* ScTe (scandium monotelluride) (space group P6$_{3}$/mmc, hexagonal), +2% (0001) biaxial strain, out-of-plane dimension fixed: r2SCAN density of states within about 0.2 eV of the Fermi level 0.639 states/eV per atom, energy relative to the unstrained cell 8.817 meV/atom, mean in-plane stress, positive in tension 2.650 GPa
* Ba2SrGaO (space group P4/mmm): MACE-MPA-0 (machine-learned potential) energy of formation -1.20 eV/atom
* TaNb$_{6}$WC$_{4}$ (space group P3m1, trigonal), external pressure of 8 GPa: MS0 density of states within about 0.4 eV of the Fermi level 0.386 states/eV per atom
* Sr2Ni3ZnGe4 (space group P-4m2), on the lattice of Sr2Pt3ZnGe4: HSE06 density of states within about 0.2 eV of the Fermi level 0.341 states/eV per atom